Simulation summary

AgCl2Na (#166) by an optimally tuned hybrid (PBE-based) => tuned short-range exact-exchange admixture 39.4 %, quadratic spread of the Wannier function used to tune the functional 5.56 Å²
HfLi2MgO4 (#13) by an optimally tuned hybrid (PBE-based) => tuned short-range exact-exchange admixture 31.1 %, quadratic spread of the Wannier function used to tune the functional 0.96 Å²
AlLiSb2Se2Sr3 (#160) by an optimally tuned hybrid (PBE-based) => tuned short-range exact-exchange admixture 32.1 %, quadratic spread of the Wannier function used to tune the functional 3.89 Å²
CuK2Se4V (#70) by an optimally tuned hybrid (PBE-based) => tuned short-range exact-exchange admixture 26.9 %, quadratic spread of the Wannier function used to tune the functional 2.54 Å²